Calculated properties

ωB97X-D3(BJ) run on intermediate of the gas-phase ligand exchange MgCp2 + Al(CH3)3 → Mg(CH3)Cp + Al(CH3)2Cp, singlet, with both the reactant and the product bonds finished: r(Mg–C) of the scissile bond = 2.41 Å, Mg-C Mayer bond order (bond broken by the reaction) = 0.58, r(Al–C) of the scissile bond = 2.04 Å, Al-C Mayer bond order (bond broken by the reaction) = 0.78, r_Mg–C (bond formed during the reaction) = 2.32 Å, Mayer bond index of the Mg-C bond that the reaction creates = 0.38